DFT results

Task: estimate the LAK on r2SCAN geometries result for an O atom (bonded to 2 In and 1 Ga at 1.83 to 2.14 Å) in amorphous InGaZnO4 of low density (5.24 g/cm³) (defect-free, quenched sample 4) (remark: such values missed their lab check; a learned potential made the glass).
Answer: ¹⁷O QCC (C_Q) 4.98 MHz

Task: estimate the r2SCAN result for an O atom (bonded to 3 In and 1 Zn; 3.45 Å from the defect) at an O vacancy holding two H (charge +2; as one H on metal and a hydroxyl; the missing O was bonded to 2 In and 2 Zn; nearest metals In at 2.0 Å, Zn at 2.2 Å, In at 2.4 Å, Zn at 2.7 Å and Zn at 3.1 Å) in amorphous InGaZnO_x (In/Ga/Zn molar ratio 3/1/1) (remark: such values missed their lab check; a learned potential made the glass).
Answer: ¹⁷O QCC (C_Q) 1.74 MHz and EFG asymmetry parameter η 0.74